Calculations on hexagonal Ti2RhPtIn2 [P-6m2] with HSE06 yield a density of states within about 0.2 eV of the Fermi level of 0.358 states/eV per atom, a shear modulus (Hill average) of 37.71 GPa, a Young's modulus (Hill average) of 104.8 GPa, an elastic constant C11 of 246.3 GPa, an elastic constant C12 of 167.0 GPa and an elastic constant C13 of 73.97 GPa.
With r2SCAN, we obtain for NbPd2 [Immm] (-2% biaxial strain in the (100) plane) a density of states within about 0.2 eV of the Fermi level of 0.578 states/eV per atom, a mean Fermi velocity of 5.339 10⁵ m/s, an energy relative to the unstrained cell of 13.29 meV/atom and a mean in-plane stress, positive in tension of -6.563 GPa.
Calculations on ZrHfRu2 [Fm-3m] with TM yield a density of states within about 0.2 eV of the Fermi level of 0.206 states/eV per atom and a mean Fermi velocity of 4.838 10⁵ m/s.
With HSE06, we obtain for Hf2MnRh [P4/mmm] (-1.6% uniaxial strain along [110]) a density of states within about 0.2 eV of the Fermi level of 0.208 states/eV per atom, a mean Fermi velocity of 4.605 10⁵ m/s, an energy relative to the unstrained cell of 3.297 meV/atom and a uniaxial stress, positive in tension of -3.905 GPa.